Calculated properties

formula  system  method  remark  result
polar Pca2₁ phase of HfO₂ with 6.25 cat.% Sn  (111) film at +2% biaxial strain, one quasi-random Hf30Sn2O64 cell, uniform polarization reversal with the polar and spacer layers swapping roles  r2SCAN+rVV10  not checked against measurements  switching barrier 45.1 meV per formula unit; energy of the reversed state relative to the start, with the dopants left in place 0.0 meV per formula unit; spontaneous polarization (half the charge switched along c) 45.4 μC/cm²; spontaneous polarization (normal to the film) 25.9 μC/cm²
intact Al–O bond close to the Al₂O₃/In₀.₅Ga₀.₅As(001) interface with As termination  1.7 Å into the amorphous Al2O3 from interface 1, the upper As-terminated (001) face of In0.5Ga0.5As against Al2O3, total charge 0, reaction: Al-O + H2 → Al-H + H-O  RPBE  one path at one site in one model; may include a change elsewhere in the stack; not checked against measurements  energy of the initial state relative to the neutral site alone and H2 in the gas 1.29 eV; energy of the transition state relative to the neutral site alone and H2 in the gas 2.13 eV; energy of the final state relative to the neutral site alone and H2 in the gas 0.82 eV